DFT results

formula; space group; case; functional; remark; E_f(q = +1, E_F = E_VBM) [eV]; E_f(q = 0, E_F = E_VBM) [eV]; E_f(q = -1, E_F = E_VBM) [eV]; E_f(q = -2, E_F = E_VBM) [eV]; E_f(q = -3, E_F = E_VBM) [eV]
Hf4CaSr3O12; #6; niobium substituting for hafnium (Nb_Hf), 2c site at fractional coordinates (0.49, 0.25, 0.97), growth optimized for forming this defect; r²SCAN with HSE06 band edges; further charges may be stable; -3.88; 0.65; 5.58; 11.01; 17.89